Simulation summary

formula & theory & remark & thermochemical onset at 0 K [eV] \\
\hline
gas-phase reaction e + WOS2 → WOS + S⁺ + 2e & ωB97M-V//ωB97X-D3(BJ) & not checked against measurements; a ground state's spin is unsure; spin-contaminated & 14.90 \\